Computed values

1. gas-phase protolysis Ni(CH2CHCH2)Cp + HI → Ni(CH2CHCH2)I + CpH: PBE0-D3(BJ)//ωB97X-D3(BJ) (remark: the same calculation in ωB97M-V missed its lab check on activation energies) enthalpy of the singlet transition state relative to the separated reactants at 298 K 21.2 kJ/mol
2. gas-phase dissociative electron attachment e⁻ + TMDSO → (CH3)2SiHOSiH(CH2)CH3 + H⁻, parent molecule: 1,1,3,3-tetramethyldisiloxane: B2GP-PLYP-D3(BJ)//ωB97X-D3(BJ) (remark: not checked against measurements) 0 K thermochemical threshold energy 3.72 eV
3. 4H-silicon carbide [P6₃mc, hexagonal], Cl substitutional on C (ClC), C_h site, net magnetic moment 1 μB when the charge is 0 and 0 μB when it is -1: r2SCAN (remark: the carrier changes its orbital on the way; such barriers missed their lab check, and real ones can be far lower) ΔEb for electron capture, q = 0 (classical, from potential energy curves along the configuration coordinate) 0.04 eV, activation barrier for capture of an electron at charge 0, Marcus model 0.04 eV, hole capture barrier from Marcus theory (initial charge state -1) 2.06 eV
4. HF-adsorbed hydroxylated m-HfO₂ (001) surface, 7.6 bridging OH groups/nm², not dissociated, surface concentration 0.95E14 cm-2: RPA+rSE@PBEsol//r2SCAN+rVV10 (remark: not checked against measurements; at best metastable, as a reacted form is lower in r2SCAN+rVV10) E_slab+ads − E_slab − E_ads,free -0.73 eV
5. hydroxylated α-cristobalite SiO₂(101) (4.9 OH/nm², single silanols), etch step (*O)3SiBr + HF(g) → (*O)3SiF + HBr(g) (HF replacing Br), 1.63 nm² surface cell: HSE06-D3(BJ)//r2SCAN+rVV10 vacuum-aligned lowest unoccupied level of the product slab, free of gaseous products -1.40 eV
6. hexagonal Lu₈Te [P6̄2m, hexagonal], r²SCAN geometry: PBEsol + Boltzmann transport with a constant mean free path (remark: the same calculation in r2SCAN missed its lab check; so anisotropic that a polycrystal's value can lie far from the mean) effective carrier density derived from the magnitude of the averaged Hall coefficient at 295 K 2.30 ×10²² cm⁻³, Hall-effect mobility at 295 K per nm of carrier mean free path 1.24 cm² V⁻¹ s⁻¹
7. peroxy linkage formed by self-trapped holes (charge state +2) in an amorphous oxide of Ga and Zn in the atomic ratio 5:1, on atoms within a few Å of an O site at the top of the valence band, originally bonded to Ga at 1.86 Å, Zn at 1.96 Å, Zn at 1.97 Å, Ga at 2.14 Å: r2SCAN (remark: a learned potential made the glass; not checked against measurements, and a related check on crystals missed; a single hole may be bound too weakly; one site in one model; the holes would rather be in the valence band) (2+/+) thermodynamic transition level below the conduction band edge 2.36 eV, (2+/+) thermodynamic transition level above the valence band edge -0.19 eV
8. Mn substituting for Ni at the Σ3 (111)[1-10] symmetric tilt grain boundary in CsCl-type NiAl, substituting for Ni 2.6 Å from the boundary plane, one solute atom per 0.57 nm²: r2SCAN (remark: not checked against measurements) segregation energy relative to a substitutional site in bulk NiAl (negative = favorable segregation) -0.41 eV
9. Sn at the Σ9 (114)[1-10] symmetric tilt grain boundary in bcc Mo, one solute atom per 0.84 nm²: r2SCAN (remark: only its sign was checked against measurements) Rice-Wang strengthening energy per solute atom (positive = strengthening, negative = embrittling), solute in its most stable site on either fracture surface -1.73 eV, segregation-induced change in ideal work of fracture per unit area, solute at its most stable site on either fracture surface -0.33 J/m^2
10. a-In–Ga–Zn–O with cation ratio In:Ga:Zn = 1:2:1, In atom (neighbours O at 2.03, 2.08, 2.12, 2.12 and 2.25 Å; nearest metal Ga at 3.00 Å; 2.3 Å from the defect) at an O vacancy (charge +2; the missing O was bonded to 3 In; nearest metals In at 2.3 Å, In at 2.5 Å, In at 2.7 Å, Ga at 3.3 Å and Ga at 3.9 Å): HSE06 ΔSCF on r2SCAN geometries (remark: not checked against measurements; a learned potential made the glass; without the cell's charged background, about 0.2 eV higher per unit of positive charge) XPS chemical shift ΔEb of the In 3d level relative to its mean in the defect-free film 0.08 eV
11. isolated system of one neutral potassium atom and one neutral tin atom, lowest-energy electronic solution found, vs. two non-interacting atoms: scalar-relativistic Hartree-Fock (remark: not checked against measurements) interaction energy ΔE_int at 2 Å 6.052 eV, interaction energy ΔE_int at 2.2 Å 3.147 eV, interaction energy ΔE_int at 2.4 Å 1.289 eV, interaction energy ΔE_int at 2.6 Å 0.154 eV, interaction energy ΔE_int at 2.8 Å -0.498 eV
12. V3Zn2N [P4132], r2SCAN structure: r2SCAN + Boltzmann transport with a constant mean free path (remark: not checked against measurements) transverse ordinary magnetoresistance Δρ/ρ0 (three-axis mean, B × mean free path = 100 T·nm) 4.1 %, transverse ordinary magnetoresistance Δρ/ρ0 (three-axis mean, B × mean free path = 1000 T·nm) 110 %, longitudinal orbital magnetoresistance Δρ/ρ at Bℓ = 100 T nm, averaged over three axes 2.4 %, longitudinal orbital magnetoresistance Δρ/ρ at Bℓ = 1000 T nm, averaged over three axes 39 %
13. gas-phase reaction e + HBr → H⁺ + Br + 2e: B2GP-PLYP-D3(BJ)//ωB97X-D3(BJ) (remark: not checked against measurements) 0 K thermochemical threshold energy 17.14 eV
14. an extra Sb atom in hydrogenated amorphous silicon nitride (SiN:H) with 20% H, mean over cells' lowest sites: r2SCAN+rVV10 on r2SCAN geometries (remark: not checked against measurements; the glass is a bond-switching model; the guest binds to a flaw of the glass in some cells) (3+/2+) thermodynamic transition level above the valence band edge 0.38 eV, (2+/+) thermodynamic transition level above the valence band edge 0.66 eV, (+/0) thermodynamic transition level above the valence band edge 1.45 eV, (0/-) thermodynamic transition level above the valence band edge 2.02 eV
15. a-In–Ga–Zn–O with cation ratio In:Ga:Zn = 2:1:2, Ga atom (neighbours O at 1.80, 1.83 and 1.84 Å; nearest metal Zn at 3.08 Å; 1.89 Å from the defect) at an O vacancy (charge +1; the missing O was bonded to 2 Ga and 1 Zn; nearest metals Ga at 1.6 Å, Ga at 1.9 Å, Zn at 2.1 Å, Zn at 3.0 Å and In at 3.2 Å): HSE06 on r2SCAN geometries (remark: not checked against measurements; a learned potential made the glass; this method's Ga and In couplings were 30 to 70% too small in two measured radicals; the isotropic part lacks core polarization; this form is never the stable one in HSE06) isotropic component of the ⁶⁹Ga hyperfine coupling tensor 298 MHz, gallium-69 principal hyperfine value of least magnitude 266 MHz, ⁶⁹Ga hyperfine principal value (intermediate in magnitude) 268 MHz, principal ⁶⁹Ga HFCC (largest in magnitude) 360 MHz
16. β-Si3N4(0001) with 6.0 NH2 and 6.0 NH per nm², etch step (*N)2(*NH)Ge(NH2) + HF(g) → (*N)2(*NH)GeF + NH3(g) (HF replacing NH2; Ge in place of the reacting Si atom), 1.50 nm² cell: r2SCAN+rVV10 (remark: the saddle covers only a later part of the step) Ge-F distance at the transition state (a bond that the reaction forms) 1.83 Å, N-H distance at the transition state (a bond that the reaction forms) 1.02 Å, scissile F–H bond length in the transition structure 2.44 angstrom, scissile Ge–N bond length in the transition structure 2.54 angstrom, TS imag. freq. (lower limit) 231 cm⁻¹
17. Cl-terminated Si(100)-(2×1), one Cl per dimer atom, etch step (*Si)2(*SiCl)SiCl + HCl(g) → (*Si)2SiCl2 + *SiHCl (HCl breaking the Si-Si dimer bond), 1.18 nm² surface cell: ωB97M-V//r2SCAN+rVV10 with a CCSD(T) cluster correction (remark: r2SCAN+rVV10 missed its lab check on barriers; a lower path may exist) activation energy Ea, referenced to the adsorbed state 1.94 eV, relative energy of the transition state, with the separated reactants as zero 1.79 eV, activation energy of the reverse reaction 1.89 eV, highest overall barrier between any state and a later state on the energy profile 1.94 eV
18. exchange reaction SnCl₄(g) + SiH₂I₂(g) → SnCl₃I(g) + SiH₂ClI(g): ωB97M-V//ωB97X-D3(BJ) (remark: not checked against measurements) ΔrH(298 K) -36.8 kJ/mol, Gibbs free energy of reaction at 100 °C and 1 bar -42.5 kJ/mol, Gibbs free energy of reaction at 200 °C and 1 bar -43.9 kJ/mol, Gibbs free energy of reaction at 300 °C and 1 bar -45.2 kJ/mol, Gibbs free energy of reaction at 400 °C and 1 bar -46.6 kJ/mol
19. CdI2-type hafnium disulphide, W interstitial (Wᵢ): r2SCAN+rVV10 (remark: this charge state isn't settled) nearest-neighbour W–S distance, charge state +4 2.44 angstrom, nearest-neighbour W–S distance, charge state +3 2.48 angstrom, nearest-neighbour W–S distance, charge state +2 2.49 angstrom, nearest-neighbour W–S distance, charge state 0 2.50 angstrom
20. the product complex of the gas-phase protolysis Pt(MeCp)(CH3)3 + CH3OH → Pt(CH3O)(CH3)3 + MeCpH, singlet; MeCpH: 1-methylcyclopentadiene: ωB97X-D3(BJ) entropy relative to the separated reactants at 298 K and 1 bar -181.9 J/(mol K), sum of Hirshfeld atomic charges Σq over the fragment from reactant 1 0.27 e
21. surface reaction Si₂H₆* → SiH₃SiH₂* + H* on the Ni-terminated δ-Ni₂Si(100) surface (axes b < a < c): rev-vdW-DF2 (remark: this method missed its lab check; it probably has a faster way to split) Ea from the adsorbed reactant 0.02 eV, TS energy vs. gas-phase reactant -2.98 eV
22. the gas-phase dissociative electron attachment e⁻ + HI → I + H⁻: ωB97M-V//ωB97X-D3(BJ) (remark: not checked against measurements) 0 K thermochemical threshold energy 2.16 eV
23. isolated system of one neutral potassium atom and one neutral technetium atom, most stable electronic state found: scalar-relativistic r2SCAN energy gap between the two lowest electronic configurations found at 2.2 Å 0.11 eV, energy gap between the two lowest electronic configurations found at 2.4 Å 0.36 eV, energy gap between the two lowest electronic configurations found at 2.6 Å 0.26 eV
24. diffusion of the Si vacancy along the (211) twin boundary in C11b MoSi2: PBEsol (remark: not checked against measurements) migration energy along [12̄0] 0.90 eV, migration energy along [215̄] 0.90 eV, minimum migration barrier over directions, relative to the bulk value 0.31 eV, migration barrier in the easiest direction minus the bulk's, plus the segregation energy -0.97 eV